Simulation summary

Within rev-vdW-DF2//r2SCAN+rVV10, the reaction Ru(EtCp)2 → C14H17Ru* + H* (by C-H scission; Ru(EtCp)2 = bis(ethylcyclopentadienyl)ruthenium) at a full inhibitor layer of butanal (bound by butanal → C4H7O* + ½ H2; 5.9 per nm²), less one molecule per cell, on bare Mo(110) (1.54 nm² cell) (remark: not checked against measurements) is found to have a TS energy relative to separated reactants of 1.45 eV, an ETS − EIS, with the adsorbed state as initial state (IS) of 2.06 eV, a transition-state energy difference between the inhibited and uninhibited surfaces (inhibited − uninhibited, each at its best site) of 4.15 eV and an E(adsorbed products) − E(separated reactants) of 0.72 eV.